LaCo₅Si₃ [Cmcm, no. 63] was studied in r²SCAN, where its maximum integrated spin magnetization within an atomic sphere equals 1.54 μ_B and its energy difference E_non-AM − EAM between the most stable non-altermagnetic and altermagnetic orders equals -56 meV per magnetic atom.
Within r²SCAN, Ta₂V₃Fe [R3̄m, no. 166] is found to have a maximum integrated spin magnetization within an atomic sphere of 1.54 μ_B.
CuWO₃F₂ [P2₁/m, no. 11] was studied in r²SCAN, where its maximum integrated spin magnetization within an atomic sphere equals 0.74 μ_B and its energy difference E_non-AM − EAM between the most stable non-altermagnetic and altermagnetic orders equals -1.0 meV per magnetic atom.
CoFeSb₄O₁₂ [Cmmm, no. 65] was studied in r2SCAN+U, where its maximum integrated spin magnetization within an atomic sphere equals 3.47 μ_B.
Within r2SCAN+rVV10, Cs₃La₂PaS₆ [C2/m, no. 12] is found to have a maximum integrated spin magnetization within an atomic sphere of 1.00 μ_B.
Mn₂FeZn [P4mm, no. 99] was studied in r²SCAN, where its maximum integrated spin magnetization within an atomic sphere equals 3.72 μ_B.
Mn2RuIr9 [P4/mmm] was studied in r²SCAN, where its maximum integrated spin magnetization within an atomic sphere equals 3.46 μ_B.
Within r2SCAN+rVV10, LiSc2I6 [P-1] is found to have a maximum integrated spin magnetization within an atomic sphere of 0.34 μ_B.